Simulation summary

diffusion Monte Carlo on cohesion (with LDA's fixed nodes) gives (BrOF2)(PF6) (Pna21) a DMC cohesive energy of 3.01 eV atom⁻¹. diffusion Monte Carlo on cohesion (with LDA's fixed nodes) gives Ba2Sr2As2O (I4/mmm) a DMC cohesive energy of 4.05 eV atom⁻¹. diffusion Monte Carlo on cohesion (with LDA's fixed nodes) gives Sr₃Si₂As₄ (C2/c) a DMC cohesive energy of 3.84 eV atom⁻¹. diffusion Monte Carlo on cohesion (with LDA's fixed nodes) predicts that Na₂BeF₄ (P2₁/c) has a DMC cohesive energy of 4.579 eV atom⁻¹. diffusion Monte Carlo on cohesion (with LDA's fixed nodes) gives C2H7B7P2ICl (P21/c) a DMC cohesive energy of 4.29 eV atom⁻¹. diffusion Monte Carlo on cohesion (with LDA's fixed nodes) gives SrMg2N2 (P-3m1) a DMC cohesive energy of 3.72 eV atom⁻¹. diffusion Monte Carlo on cohesion (with LDA's fixed nodes) gives Gd2S3-type Sc₂O₃ (Pnma) a DMC cohesive energy of 6.86 eV atom⁻¹. When Sc2O3 (Ia-3) is measured, the cohesive energy is 7.07 eV per atom (heats of formation). diffusion Monte Carlo on cohesion (with LDA's fixed nodes) predicts that Mg3Se2S (Cc) has a DMC cohesive energy of 3.70 eV atom⁻¹. diffusion Monte Carlo on cohesion (with LDA's fixed nodes) gives AlSiO₃ (P3̄1m) a DMC cohesive energy of 6.32 eV atom⁻¹. diffusion Monte Carlo on cohesion (with LDA's fixed nodes) gives SrCu2GeS4 (I-42m) a DMC cohesive energy of 3.74 eV atom⁻¹. diffusion Monte Carlo on cohesion (with LDA's fixed nodes) gives ReO3-type ScF₃ a DMC cohesive energy of 5.94 eV atom⁻¹. As measured, it has a cohesive energy of 5.86 eV per atom (heats of formation). diffusion Monte Carlo on cohesion (with LDA's fixed nodes) predicts that LiPF₆ (R3̄) has a DMC cohesive energy of 4.30 eV atom⁻¹. diffusion Monte Carlo on cohesion (with LDA's fixed nodes) gives SiPN₃ (P2₁) a DMC cohesive energy of 5.31 eV atom⁻¹. diffusion Monte Carlo on cohesion (with LDA's fixed nodes) predicts that SbSeBr (Pnma) has a DMC cohesive energy of 2.672 eV atom⁻¹. diffusion Monte Carlo on cohesion (with LDA's fixed nodes) gives Ba₃P₁₄ (P2₁/c) a DMC cohesive energy of 3.65 eV atom⁻¹. diffusion Monte Carlo on cohesion (with LDA's fixed nodes) gives K3AlO3 (C2/m) a DMC cohesive energy of 4.23 eV atom⁻¹. diffusion Monte Carlo on cohesion (with LDA's fixed nodes) gives Sr₂TeF₂ (I4/mmm) a DMC cohesive energy of 4.89 eV atom⁻¹. diffusion Monte Carlo on cohesion (with LDA's fixed nodes) gives NH6PO4 (I-42d) a DMC cohesive energy of 4.08 eV atom⁻¹. diffusion Monte Carlo on cohesion (with LDA's fixed nodes) predicts that Na₆BaI₈ (Fm3̄m) has a DMC cohesive energy of 2.94 eV atom⁻¹. diffusion Monte Carlo on cohesion (with LDA's fixed nodes) predicts that NaBaTeF (P4/nmm) has a DMC cohesive energy of 4.09 eV atom⁻¹. diffusion Monte Carlo on cohesion (with LDA's fixed nodes) gives Zr₂ON₂ (C2/m) a DMC cohesive energy of 7.27 eV atom⁻¹. diffusion Monte Carlo on cohesion (with LDA's fixed nodes) gives Ca3Zr2O7 (Cmcm) a DMC cohesive energy of 6.60 eV atom⁻¹. diffusion Monte Carlo on cohesion (with LDA's fixed nodes) gives Mg₄Te₃Se (P4̄m2) a DMC cohesive energy of 3.211 eV atom⁻¹. diffusion Monte Carlo on cohesion (with LDA's fixed nodes) gives Ca3SbBO3 (P63/mmc) a DMC cohesive energy of 5.40 eV atom⁻¹. diffusion Monte Carlo on cohesion (with LDA's fixed nodes) predicts that Y₄Al₄O₁₁ (P1) has a DMC cohesive energy of 6.81 eV atom⁻¹. diffusion Monte Carlo on cohesion (with LDA's fixed nodes) predicts that Mg₂AsN₃ (Cmc2₁) has a DMC cohesive energy of 4.12 eV atom⁻¹. diffusion Monte Carlo on cohesion (with LDA's fixed nodes) gives CsBrO4 (I41/amd) a DMC cohesive energy of 2.60 eV atom⁻¹. diffusion Monte Carlo on cohesion (with LDA's fixed nodes) predicts that B2 CaO has a DMC cohesive energy of 5.00 eV atom⁻¹. Experiment gives CaO (Fm-3m) a cohesive energy of 1062 kJ/mol (standard enthalpy of atomisation). diffusion Monte Carlo on cohesion (with LDA's fixed nodes) predicts that CaTeO4 (Pbcn) has a DMC cohesive energy of 4.33 eV atom⁻¹. diffusion Monte Carlo on cohesion (with LDA's fixed nodes) gives Ca₄YO(BO₃)₃ (Cm) a DMC cohesive energy of 6.44 eV atom⁻¹. diffusion Monte Carlo on cohesion (with LDA's fixed nodes) gives Ba₆N₃H₂Br (C2/m) a DMC cohesive energy of 3.51 eV atom⁻¹.